At the DFT-HSE06 level, a (001)-oriented surface of LaCoO3 (Pnma) (d_slab = 5.4 Å) (remark: doubtful: it includes the strain energy of another functional's geometry) shows a surface energy σ of 1.38 J/m2.

At the MACE-MPA-0 (machine-learned potential) level, a (010)-oriented surface of ordered MoSi1.5Ge0.5 (Amm2) (d_slab = 6.8 Å) shows a surface energy σ of 1.87 J/m2.

At the DFT-HSE06 level, the (10-11) surface of ZrTa2Ir2Ga2 (R-3m) (3.7 Å film) (remark: doubtful: it includes the strain energy of another functional's geometry) shows a surface energy σ of 2.31 J/m2.

According to DFT-HSE06, a (110)-oriented surface of MgZrRuRh (F-43m) (d_slab = 8.9 Å) (remark: doubtful: it includes the strain energy of another functional's geometry) has a surface energy σ of 2.05 J/m2.

At the DFT-PBEsol level, a (100)-oriented surface of Be2SnGeP4 (I-4) (d_slab = 13.2 Å) (remark: doubtful: the cells may differ in a second way, such as a distortion that only some of them made, so their differences needn't come from the stated change) shows a surface energy σ of 1.09 J/m2.

At the DFT-r2SCAN level, the (001) surface of CaLaAgSe3 (P21/m) (17.9 Å film) shows a surface energy σ of 0.37 J/m2.

According to MACE-MPA-0 (machine-learned potential), the (11-20) surface of Co3Ag (P-6m2) (3.9 Å film) has a surface energy σ of 1.74 J/m2.

According to r²SCAN+rVV10, a (001)-oriented surface of Pt2NiCu3 (I41/amd) (d_slab = 16.5 Å) has a surface energy σ of 2.28 J/m2.